With PBE0-D3(BJ)/SMD//B3LYP-D4, we obtain for GeH(GeH₃)(OH)-GeH₃ as a germanium cluster model, Ge-Ge bond oxidized by H₂O₂(aq) with HCl(aq) (microsolvated by 3 additional waters, 1 M etchant with its components preassociated, oxidation via a stepwise route) (remark: this method missed its lab check; the change with temperature is unreliable; ωB97M-V's barriers for Ge and SiGe are far above those from measured etch rates) a base-10 logarithm of the per-bond Eyring rate in s⁻¹ at 80 °C and a pre-associated etchant concentration of 1 mol L⁻¹ of -5.3.
Calculations on the aqueous cleavage of the Si-Si bond of SiH(SiH3)F-SiH3 (a cluster model of silicon) by water (helped by H3PO4) (3 further explicit waters, etchant at 1 mol/L, associative path) with PBE0-D3(BJ)/SMD//B3LYP-D4 (remark: this method missed its lab check; the change with temperature is unreliable) yield a log10 of the pseudo-first-order Eyring rate constant per bond in s⁻¹ at 80 °C and 1 mol/L etchant of -3.9 and a log10 of the pseudo-first-order Eyring rate constant per bond in s⁻¹ at 160 °C and 1 mol/L etchant of -2.6.
Calculations on Si–Si bond rupture in aqueous medium with OH⁻ as the etching species (silicon represented by the cluster Si(OH)₃–SiH₂F) (extra explicit waters: 3, etchant: 1 M, mechanism: associative) with LC-ωPBE-D3(BJ)/SMD//B3LYP-D4 (remark: this method missed its lab check; the change with temperature is unreliable) yield a log10 of the pseudo-first-order Eyring rate constant per bond in s⁻¹ at 80 °C and 1 mol/L etchant of 5.0.
Calculations on the reaction in which HF₂⁻ cleaves the B–O bond of the borosilicate glass model fragment B(OH)₂-OSi(OH)₃ in an aqueous medium (extra explicit waters: 4, etchant: 1 M, mechanism: associative) with PBE0-D3(BJ)/SMD//B3LYP-D4 (remark: this method missed its lab check; the change with temperature is unreliable) yield a log10 of the pseudo-first-order Eyring rate constant per bond in s⁻¹ at 80 °C and 1 mol/L etchant of 6.0.
Calculations on the aqueous cleavage of the Si-Si bond of SiF3-SiH2PH2 (a cluster model of phosphorus-doped silicon) by HF (extra explicit waters: 3, etchant: 1 M, mechanism: associative) with DLPNO-CCSD(T)/CBS//B3LYP-D4 plus ωB97M-V/SMD solvation (remark: this method missed its lab check; the change with temperature is unreliable) yield a log10 of the pseudo-first-order Eyring rate constant per bond in s⁻¹ at 80 °C and 1 mol/L etchant of -6.5.
Calculations on Si–Ge bond cleavage in SiH(GeH₃)(OH)-GeH₃ (a cluster model of SiGe) by HF together with H₃O⁺ in aqueous solution (extra explicit H2O: 3, etchant: 1 mol/L, preassociated, mechanism: associative) with LC-ωPBE-D3(BJ)/SMD//B3LYP-D4 (remark: this method missed its lab check; the change with temperature is unreliable; ωB97M-V's barriers for Ge and SiGe are far above those from measured etch rates) yield a base-10 logarithm of the per-bond Eyring rate in s⁻¹ at 80 °C and a pre-associated etchant concentration of 1 mol L⁻¹ of -5.0.
With r2SCAN-D4/SMD//B3LYP-D4, we obtain for the aqueous cleavage of the In-As bond of In(OH)2(H2O)-AsH2 (a cluster model of InAs) by water (no further explicit waters, etchant at 1 mol/L, hydrolysis) (remark: this method missed its lab check; the change with temperature is unreliable; the metal has fewer neighbors than in many solids, so may react far more easily than its film; the metal may hold too few waters; ωB97M-V's barriers on metals are below measured ones) a log10 of the Eyring rate constant per bond (s⁻¹) in pure water at 80 °C of -2.3 and a log10 of the Eyring rate constant per bond (s⁻¹) in pure water at 160 °C of -0.4.
With ωB97M-V/C-PCM//B3LYP-D4, we obtain for the aqueous oxidation of the Si-B bond of SiH2(OH)-BH3⁻ (a cluster model of boron-doped silicon) by ClO⁻ (3 further explicit waters, etchant at 1 mol/L, one-step oxidation) (remark: this method missed its lab check; the change with temperature is unreliable; continuum solvation is poor at so high a charge; only the oxidant's O transfer was searched, and its Cl transfer may be much faster) a log10 of the pseudo-first-order Eyring rate constant per bond in s⁻¹ at 80 °C and 1 mol/L etchant of -1.2.
Calculations on the aqueous cleavage of the Si-H bond of SiH2(OH)-H by water (3 further explicit waters, in pure water, associative path) with PBE0-D3(BJ)/SMD//B3LYP-D4 (remark: this method missed its lab check; the change with temperature is unreliable) yield a log10 of the Eyring rate constant per bond (s⁻¹) in pure water at 80 °C of -2.4 and a log10 of the Eyring rate constant per bond (s⁻¹) in pure water at 160 °C of -1.1.
With PBE0-D3(BJ)/SMD//B3LYP-D4, we obtain for the aqueous cleavage of the B-O bond of B(OH)F-OSi(OH)3 (a cluster model of borosilicate glass) by water (helped by NH3) (3 further explicit waters, etchant at 1 mol/L, associative path) (remark: this method missed its lab check; the change with temperature is unreliable) a log10 of the pseudo-first-order Eyring rate constant per bond in s⁻¹ at 80 °C and 1 mol/L etchant of 4.6.
With r2SCAN-D4/SMD//B3LYP-D4, we obtain for the aqueous reaction Si(NHSiH₃)(NH₂)₂-NHSiH₃ + H₃PO₄ + H₃O⁺ (Si–N cleavage, silicon nitride cluster model) (extra explicit H2O: 3, etchant: 1 mol/L, preassociated, mechanism: associative) (remark: this method missed its lab check; the change with temperature is unreliable; probably overstates the barrier, as another protonated group would leave first; ωB97M-V's Si-N barriers are far below those from measured etch rates) a base-10 logarithm of the per-bond Eyring rate in s⁻¹ at 80 °C and a pre-associated etchant concentration of 1 mol L⁻¹ of 6.8 and a base-10 logarithm of the per-bond Eyring rate in s⁻¹ at 160 °C and a pre-associated etchant concentration of 1 mol L⁻¹ of 8.1.
Calculations on the aqueous cleavage of the Si-O bond of Si(CH=CH2)(CH3)2-OSiH3 (a cluster model of a silylated oxide or low-k film) by water (helped by H3PO4) (extra explicit waters: 3, etchant: 1 M, mechanism: associative) with PBE0-D3(BJ)/SMD//B3LYP-D4 (remark: this method missed its lab check; the change with temperature is unreliable) yield a log10 of the pseudo-first-order Eyring rate constant per bond in s⁻¹ at 80 °C and 1 mol/L etchant of -4.1 and a log10 of the pseudo-first-order Eyring rate constant per bond in s⁻¹ at 160 °C and 1 mol/L etchant of -2.9.
With r2SCAN-D4/SMD//B3LYP-D4, we obtain for the acid hydrolysis of the Si–Br bond in Si(SiH₃)₃–Br (a cluster model of halogen-etched silicon) by H₃O⁺ in aqueous solution (extra explicit waters: 6, etchant: 1 M, mechanism: associative) (remark: this method missed its lab check; the change with temperature is unreliable; probably too high, as the hydronium must stay beside the bond) a log10 of the pseudo-first-order Eyring rate constant per bond in s⁻¹ at 80 °C and 1 mol/L etchant of 5.7 and a log10 of the pseudo-first-order Eyring rate constant per bond in s⁻¹ at 160 °C and 1 mol/L etchant of 5.1.
With ωB97M-V/C-PCM//B3LYP-D4, we obtain for HF-mediated Ge–Si bond scission in the SiGe model cluster Ge(SiH₃)(OH)F-SiH₃ in water (extra explicit waters: 3, etchant: 1 M, mechanism: associative) (remark: this method missed its lab check; the change with temperature is unreliable; ωB97M-V's barriers for Ge and SiGe are far above those from measured etch rates) a log10 of the pseudo-first-order Eyring rate constant per bond in s⁻¹ at 80 °C and 1 mol/L etchant of -14.3.
Calculations on neutral hydrolysis of the Hf–N bond of HfF₃-NH₂ (a model cluster for the oxidized hafnium nitride surface) in water (3 extra explicit H2O, pure water, hydrolysis reaction) with DLPNO-CCSD(T)/CBS//B3LYP-D4 plus ωB97M-V/SMD solvation (remark: this method missed its lab check; the change with temperature is unreliable; the metal has fewer neighbors than in many solids, so may react far more easily than its film; the metal may hold too few waters; ωB97M-V's barriers on metals are below measured ones) yield a log10 of the Eyring rate constant per bond (s⁻¹) in pure water at 80 °C of 6.0 and a log10 of the Eyring rate constant per bond (s⁻¹) in pure water at 160 °C of 7.2.
With DLPNO-CCSD(T)/CBS//B3LYP-D4 plus ωB97M-V/SMD solvation, we obtain for the aqueous cleavage of the Si-Cl bond of Si(SiH3)3-Cl (a cluster model of silicon after a halogen's etch) by acid hydrolysis with H3O⁺ (2 further explicit waters, etchant at 1 mol/L, associative path) (remark: this method missed its lab check; the change with temperature is unreliable; rough, as its top isn't a saddle; probably too high, as the hydronium must stay beside the bond) a log10 of the pseudo-first-order Eyring rate constant per bond in s⁻¹ at 80 °C and 1 mol/L etchant of -2.1 and a log10 of the pseudo-first-order Eyring rate constant per bond in s⁻¹ at 160 °C and 1 mol/L etchant of -0.9.
With r2SCAN-D4/SMD//B3LYP-D4, we obtain for the aqueous cleavage of the Si-O bond of Si(C₂H₅)(CH₃)₂-OSiH₃ (a cluster model of a silylated oxide or low-k film) by water (helped by H₃PO₄) (adduct-free direct pathway, 1 M etchant, 3 added explicit waters) (remark: this method missed its lab check; the change with temperature is unreliable) a log10 of the pseudo-first-order Eyring rate constant per bond in s⁻¹ at 80 °C and 1 mol/L etchant of -3.8 and a log10 of the pseudo-first-order Eyring rate constant per bond in s⁻¹ at 160 °C and 1 mol/L etchant of -2.6.
Calculations on the aqueous cleavage of the Ge-O bond of Ge(OH)3-OH by H2O2 (keeping its O-O bond) (3 further explicit waters, etchant at 1 mol/L, associative path) with PBE0-D3(BJ)/SMD//B3LYP-D4 (remark: this method missed its lab check; the change with temperature is unreliable) yield a log10 of the pseudo-first-order Eyring rate constant per bond in s⁻¹ at 80 °C and 1 mol/L etchant of 3.7.
Calculations on HF-mediated Si–O bond scission in the SiO₂ model cluster Si(OH)₂F-OSi(OH)₃ in water (extra explicit waters: 2, etchant: 1 M, mechanism: associative) with DLPNO-CCSD(T)/CBS//B3LYP-D4 plus ωB97M-V/SMD solvation (remark: this method missed its lab check; the change with temperature is unreliable) yield a log10 of the pseudo-first-order Eyring rate constant per bond in s⁻¹ at 80 °C and 1 mol/L etchant of 3.3.
With ωB97M-V/C-PCM//B3LYP-D4, we obtain for the aqueous cleavage of the Ge-Ge bond of GeH2(GeH3)-GeH3 (a cluster model of germanium) by HF2⁻ (6 further explicit waters, etchant at 1 mol/L, direct path with no adduct) (remark: this method missed its lab check; the change with temperature is unreliable; rough, as its top isn't a saddle; ωB97M-V's barriers for Ge and SiGe are far above those from measured etch rates) a log10 of the pseudo-first-order Eyring rate constant per bond in s⁻¹ at 80 °C and 1 mol/L etchant of -13.4.
With LC-ωPBE-D3(BJ)/SMD//B3LYP-D4, we obtain for Ge–Si bond scission in Ge(SiH₃)₂(OH)-SiH₃, a molecular model of SiGe, via acidic hydrolysis with H₃O⁺ in water (adduct-free direct pathway, 1 M etchant, 3 added explicit waters) (remark: this method missed its lab check; the change with temperature is unreliable; probably too high, as the hydronium must stay beside the bond; ωB97M-V's barriers for Ge and SiGe are far above those from measured etch rates) a log10 of the pseudo-first-order Eyring rate constant per bond in s⁻¹ at 80 °C and 1 mol/L etchant of -16.9 and a log10 of the pseudo-first-order Eyring rate constant per bond in s⁻¹ at 160 °C and 1 mol/L etchant of -13.2.
With r2SCAN-D4/SMD//B3LYP-D4, we obtain for B-O bond cleavage of BF₂-OSi(OH)₃ (borosilicate glass cluster) by two HF in aqueous solution (extra explicit H2O: 3, etchant: 1 mol/L, preassociated, mechanism: associative) (remark: this method missed its lab check; the change with temperature is unreliable; rough, as its top isn't a saddle) a base-10 logarithm of the per-bond Eyring rate in s⁻¹ at 80 °C and a pre-associated etchant concentration of 1 mol L⁻¹ of 0.9.
With DLPNO-CCSD(T)/CBS//B3LYP-D4 plus ωB97M-V/SMD solvation, we obtain for the aqueous reaction of water with the SiO₂ model cluster Si(OH)F₂-OSiH₃ that breaks the Si–O bond (no extra explicit waters, [etchant] = 1 mol/L, by an associative mechanism) (remark: this method missed its lab check; the change with temperature is unreliable) a log10 of the Eyring rate constant per bond (s⁻¹) in pure water at 80 °C of -7.4 and a log10 of the Eyring rate constant per bond (s⁻¹) in pure water at 160 °C of -4.6.
With PBE0-D3(BJ)/SMD//B3LYP-D4, we obtain for Si–Si bond rupture in aqueous medium with OH⁻ as the etching species (silicon represented by the cluster SiF₃–SiH(SiH₃)₂) (extra explicit waters: 3, etchant: 1 M, mechanism: associative) (remark: this method missed its lab check; the change with temperature is unreliable) a log10 of the pseudo-first-order Eyring rate constant per bond in s⁻¹ at 80 °C and 1 mol/L etchant of 5.2.
Calculations on the aqueous cleavage of the Al-O bond of [Al(OH)3-OSi(OH)3]⁻ (a cluster model of a silicate of Al) by H2O2 (keeping its O-O bond) (3 extra explicit H2O, [etchant] = 1 M, incoming ligand coordinates to the metal first) with ωB97M-V/SMD//B3LYP-D4 (remark: this method missed its lab check; the change with temperature is unreliable; the metal has fewer neighbors than in many solids, so may react far more easily than its film; the metal may hold too few waters; ωB97M-V's barriers on metals are below measured ones; forms with a further bridge, which can be much lower, were left out) yield a log10 of the pseudo-first-order Eyring rate constant per bond in s⁻¹ at 80 °C and 1 mol/L etchant of 0.2.
Calculations on the aqueous cleavage of the Si-O bond of SiH3-OH by OH⁻ (3 further explicit waters, etchant at 1 mol/L, associative path) with DLPNO-CCSD(T)/CBS//B3LYP-D4 plus ωB97M-V/SMD solvation (remark: this method missed its lab check; the change with temperature is unreliable) yield a log10 of the pseudo-first-order Eyring rate constant per bond in s⁻¹ at 80 °C and 1 mol/L etchant of 4.5.
Calculations on the aqueous cleavage of the Si-O bond of Si(CH3)2-O in the ring Si(CH3)2O(SiH2O) (a cluster model of a low-k organosilicate) by F⁻ (extra explicit waters: 3, etchant: 1 M, mechanism: associative) with r2SCAN-D4/SMD//B3LYP-D4 (remark: this method missed its lab check; the change with temperature is unreliable) yield a log10 of the pseudo-first-order Eyring rate constant per bond in s⁻¹ at 80 °C and 1 mol/L etchant of 6.5.
With ωB97M-V/C-PCM//B3LYP-D4, we obtain for H₃PO₄-mediated Si–O bond scission in the SiO₂ model cluster SiF₃-OSiH₃ in water (no extra explicit waters, [etchant] = 1 mol/L, by an associative mechanism) (remark: this method missed its lab check; the change with temperature is unreliable) a log10 of the pseudo-first-order Eyring rate constant per bond in s⁻¹ at 80 °C and 1 mol/L etchant of 3.2 and a log10 of the pseudo-first-order Eyring rate constant per bond in s⁻¹ at 160 °C and 1 mol/L etchant of 3.4.
With r2SCAN-D4/SMD//B3LYP-D4, we obtain for Si–C bond cleavage by HF in the low-k organosilicate cluster model Si(OH)₃-CH₃ in aqueous solution (extra explicit waters: 4, etchant: 1 M, mechanism: associative) (remark: this method missed its lab check; the change with temperature is unreliable) a log10 of the pseudo-first-order Eyring rate constant per bond in s⁻¹ at 80 °C and 1 mol/L etchant of -11.1.
With r2SCAN-D4/SMD//B3LYP-D4, we obtain for the OH⁻-mediated scission of the Si-O bond in Si(OH)₃-OH, in water (extra explicit waters: 6, etchant: 1 M, mechanism: associative) (remark: this method missed its lab check; the change with temperature is unreliable) a log10 of the pseudo-first-order Eyring rate constant per bond in s⁻¹ at 80 °C and 1 mol/L etchant of 4.1.
With DLPNO-CCSD(T)/CBS//B3LYP-D4 plus ωB97M-V/SMD solvation, we obtain for the aqueous cleavage of the Si-H bond of SiH(SiH3)2-H (a cluster model of silicon) by OH⁻ (2 further explicit waters, etchant at 1 mol/L, associative path) (remark: this method missed its lab check; the change with temperature is unreliable; rough, as its top isn't a saddle) a log10 of the pseudo-first-order Eyring rate constant per bond in s⁻¹ at 80 °C and 1 mol/L etchant of 2.2.
With ωB97M-V/C-PCM//B3LYP-D4, we obtain for the reaction of the OH⁻ anion with SiH(GeH₃)F–GeH₃ (model compound for SiGe) that cleaves the Si–Ge linkage in water (extra explicit waters: 3, etchant: 1 M, mechanism: associative) (remark: this method missed its lab check; the change with temperature is unreliable; ωB97M-V's barriers for Ge and SiGe are far above those from measured etch rates) a log10 of the pseudo-first-order Eyring rate constant per bond in s⁻¹ at 80 °C and 1 mol/L etchant of 7.0.